First-principles data

Calculations on an N atom (in C8H24N4Ta; bonded to 2 C and Ta; one of 3 alike) of the adsorbed product of the step O-H* + Ta(NMe2)5 → O-Ta(NMe2)4* + HNMe2 on hydroxylated monoclinic HfO2(-111), with 2.3 terminal OH and 2.3 bridging OH per nm² (coverage 0.76 per nm²) with r²SCAN ΔSCF on r²SCAN+rVV10 geometries (remark: its lab check passed, but had no case like this; the product may have lower forms) yield a N 1s BE (vs. E_vac of the adsorbate-free surface, one-point calibration to experiment) of 403.00 eV.

Calculations on an O atom (bonded to 4 In; 2.79 Å from the defect) at an O vacancy holding one H (charge -1; as H on metal; the missing O was bonded to 4 In; nearest metals In at 2.0 Å, In at 2.2 Å, In at 2.3 Å, In at 2.4 Å and Zn at 3.3 Å) in non-crystalline In-Zn oxide of metal composition In:Zn = 5:1 with HSE06 on r²SCAN geometries (remark: such values missed their lab check; a learned potential made the glass; it may ionize in a larger cell; metals trap two of the electrons, and in HSE06 such forms are almost never as stable as charge +1) yield a C_Q (e²qQ/h) of ¹⁷O of 2.47 MHz.

Calculations on an O atom (bonded to 2 Ga and 1 Zn at 1.84 to 1.96 Å) in amorphous Ga-Zn oxide (Ga:Zn = 5:1) (defect-free, quenched sample 7) with HSE06 on r²SCAN geometries (remark: such values missed their lab check; a learned potential made the glass) yield a C_Q (e²qQ/h) of ¹⁷O of 4.87 MHz.

Calculations on an unsupported nanowire of diameter 1.33 nm with its axis along [110], made of tetragonal Al3Ti (titanium trialuminide) (I4/mmm, tetragonal) (Al3Ti-type (D022), 48 atoms per axial period, composition Al36Ti12) with DFT (r2SCAN) (remark: magnetic here, unlike the bulk, perhaps spuriously) yield an average change in bond distances from the unrelaxed bulk cut to the optimized geometry of -0.9 % and a maximum wire width measured from nucleus to nucleus of 12.3 angstrom.

Calculations on the reaction Ru(CH2CHCH2)2(cod)* → Ru(CH2CHCH2)(CH2CCH2)(cod)* + H* on Ru(0001) precovered with 1.9 CH2CHCH2 per nm² (1.59 nm² cell, cod: 1,5-cyclooctadiene) with harmonic transition-state theory on RPBE//rev-vdW-DF2 (remark: any barrier to entering the layer is left out; may be too fast, as any rise to the separated fragments isn't counted) yield a base-10 logarithm of the reaction probability per incident gas molecule at 300 °C, if not blocked by the layer of -15.8.

With HSE06 ΔSCF on r²SCAN+rVV10 geometries, we obtain for a surface O atom (bonded to 2 H and Al; accepting an H bond from O, donating an H bond to S; 0.1 Å above the adsorbate-free surface's top heavy atom) beside reacted EtSH (split into C2H5S (on Al) and H (on O)) on α-Al2O3(1-102) after hydroxylation, with 4.1 OH/nm² in terminal and 4.1 OH/nm² in bridging positions (surface coverage 0.82 nm⁻²) (remark: its lab check passed, but had no case like this; other products may be lower) an O 1s BE (vs. E_vac of the adsorbate-free surface, one-point calibration to experiment) of 538.65 eV and an O 1s core-level shift with respect to the substrate line of 2.89 eV.

Calculations on gaseous IrMe(CO) (name: carbonyl(methyl)iridium) with binary-encounter-Bethe (BEB) theory on G0W0 levels//ωB97X-D3(BJ) (remark: not checked against measurements) yield a maximum total electron ionization cross section σ_max of 14.4 Å² and an electron impact energy at maximum σ_ion of 72 eV.

Calculations on Ia-3 In2O3 containing 1.9×10²¹ I atoms/cm³ in place of 4.17% of the O atoms (periodic dopants in charge state q = 0, undoped lattice parameters from r2SCAN, w/o SOC) with HSE06 on r²SCAN geometries (remark: not checked against measurements) yield a doping shift ΔEv of the lowest-energy component of the split VB edge of -0.189 eV, a spectral weight w of the lowest-lying state split from the VB edge of 16 %, a ΔE on doping of the 2nd-lowest split VBM level of -0.038 eV and a spectral weight w of the second-lowest-lying state split from the VB edge of 53 %.